Simulation summary

* Ga4As2PSb [I-4]: r²SCAN electron effective mass m* 0.07 mₑ
* Sr2PtH4 [I4/mmm]: PBEsol electron effective mass m* 0.38 mₑ
* PbSn2S2Se [Cmc21]: OFR2 electron effective mass m* 0.31 mₑ
* RbK4AgSb2 [R-3m]: r²SCAN electron effective mass m* 0.21 mₑ
* Pb3S2Se [P4/mmm]: HSE06 electron effective mass m* 0.17 mₑ
* HfSi3C4 [R3m]: LDA electron effective mass m* 0.70 mₑ
* SnZnSe2 [P63mc]: sX-LDA electron effective mass m* 0.37 mₑ
* ZnTiF6 [C2/m]: mBEEF (remark: doubtful) electron effective mass m* 7.39 mₑ